compound	symmetry	theory	ρ [g cm⁻³]	mean NN distance [Å]	cell parameter a [Å]	unit-cell parameter c [Å]	mean distance between the gallium site and the 12 closest atoms [Å]
tetragonal Sc<sub>5</sub>Ga<sub>3</sub>	P4/mmm, no. 123	DFT (PBEsol)	4.595	2.886	3.133	15.98	2.970